Calculated properties

[DFT-r2SCAN] Y4GeAs2S (P2/m): Y 4d projected DOS at the Fermi level (states/eV per Y atom) = 0.13, Ge 4s projected DOS at the Fermi level (states/eV per Ge atom) = 0.001, Ge 4p projected DOS at the Fermi level (states/eV per Ge atom) = 0.23, As 4s projected DOS at the Fermi level (states/eV per As atom) = 0.001, As 4p projected DOS at the Fermi level (states/eV per As atom) = 0.070, S 3p projected DOS at the Fermi level (states/eV per S atom) = 0.017
[DFT-r2SCAN] Zn5Ag3Sr2 (P-4m2): σ_abs/V for a small spherical nanoparticle in water at λ = 400–700 nm = 24 μm²/μm³, σ_abs/V for a small spherical nanoparticle in water at λ = 700–1350 nm = 3.3 μm²/μm³